Simulation summary

According to r2SCAN on HSE06 geometries, Ir on Si's site in 4H-SiC (space group P63mc) (4H polytype, charge -1, spin 1, on the hexagonal site of Si, about Cs symmetry, nucleus: C with 3 Si at 1.84 to 1.85 Å and 1 Ir at 2.04 Å, 2.04 Å from the atom with the most spin) (remark: the ground state is unsure; in a test radical the isotropic part was over 25% off the all-electron value) has an isotropic HFCC for ¹³C of 8.64 MHz and a ¹³C anisotropic hyperfine parameter b (A∥ = a + 2b) of 5.88 MHz. According to r2SCAN+rVV10, a single Fe adatom at an A step (with a square microfacet) of Au(111) (remark: this method missed its lab check on barriers; the adatom is metastable, as it's lower once it enters or rearranges the surface) has an activation energy for adatom hopping on the upper terrace of 0.098 eV, a diffusion barrier for hopping along the lower step edge of 0.556 eV, a step-edge crossing barrier for a downward hop, referenced to the adatom at the upper edge of 0.475 eV, an excess energy of the hop-down transition state over the terrace-hop transition state of 0.328 eV, a step-down diffusion barrier via atomic exchange, relative to the upper-edge site of 0.026 eV and an Ehrlich-Schwoebel (ES) barrier, exchange mechanism, as descent saddle minus terrace saddle of -0.121 eV.